DFT results

Calculations on rock-salt europium telluride with r²SCAN+rVV10 yield a largest local moment of 6.89 μB, a μ_0M_s of 1.18 T, an absolute spin polarisation at the Fermi level of 99 % and an energy advantage of parallel spin alignment over the best alternative arrangement of 11 meV per magnetic atom. Experiment gives it an ordered moment of 6.94 μB (NaCl type, for Eu, extrapolated to 0 K).
Calculations on La2MgCrO6 in P-1, No. 2 with r2SCAN yield a largest local moment of 1.62 μB, a μ_0M_s of 0.00 T and an energy advantage of parallel spin alignment over the best alternative arrangement of -4 meV per magnetic atom.
With r²SCAN+rVV10, we obtain for CeRhSb in Pnma a largest local moment of 0.82 μB, a μ_0M_s of 0.00 T, an absolute spin polarisation at the Fermi level of 0.00 % and an energy advantage of parallel spin alignment over the best alternative arrangement of -10 meV per magnetic atom.
Calculations on Na3Fe5O9 in C2/c, No. 15 with r²SCAN+U+rVV10 yield a largest local moment of 3.97 μB, a μ_0M_s of 0.00 T and an energy advantage of parallel spin alignment over the best alternative arrangement of -251 meV per magnetic atom.